Simulation summary

crystal & space group & theory & enthalpy of formation [eV/atom] \\
\hline
tetragonal beryllium manganese nitride (Be₂MnN₂) & I4/mmm & r²SCAN+rVV10 & -0.82 \\
tetragonal sodium bismuth sulfide (NaBiS₂) & I4₁/amd & r²SCAN+rVV10 & -0.87 \\